cubic Hf3Au [Pm-3n, cubic] by PET-OMat-S (machine-learned potential) -> volume per atom 20.5 Å³ per atom
tetragonal Co4Al4SiGe3 [I4mm, tetragonal] by DFT (PBEsol) -> volume per atom 13.7 Å³ per atom
monoclinic ordered GaSb0.5As0.5 [Cm, monoclinic] by DFT (PBEsol) -> volume per atom 25.7 Å³ per atom
tetragonal Li2GaAlO4 [I-4, tetragonal] by MACE-MPA-0 (machine-learned potential) -> volume per atom 10.9 Å³ per atom
GeSnSSe [Cm] by vdW-DF3-opt1 -> volume per atom 23.4 Å³ per atom
ScTiFe4 [F-43m] by SOGGA (remark: doubtful) -> volume per atom 12.8 Å³ per atom
rhombohedral MgBiO3 [R-3, rhombohedral] by DFT-LDA -> volume per atom 13.5 Å³ per atom
trigonal Sn2Si [P-3m1, trigonal] by DFT (r2SCAN) -> volume per atom 29.9 Å³ per atom